compound & case & method & remark & thermodynamic charge-state transition energy (0/-1) measured from the valence band top of amorphous In$_{2}$O$_{3}$ [eV] \\
\hline
extra H atom at an interstitial site near the amorphous HfO$_{2}$/amorphous In$_{2}$O$_{3}$ interface & 6.8 Å inside a-In$_{2}$O$_{3}$ from interface 2, coordinated by 1 O (q = +1) or 2 In (q = -1) & HISS & one site in one model; a metastable level in HSE06; not converged with the cell's size; its depth differs with its charge; the same calculation in HSE06 missed its lab check & 2.43 \\